{"formula": "Ti2IrCu", "sg": "P4/mmm", "xc": "PET-OMat-S (machine-learned potential)", "elastic stiffness constant C44 [GPa]": 83.67, "ν_VRH": 0.354, "polycrystalline P-wave velocity [km/s]": 4.944, "transverse sound velocity vt of the polycrystalline aggregate [km/s]": 2.353, "Debye temperature derived from elastic moduli [K]": 321.4}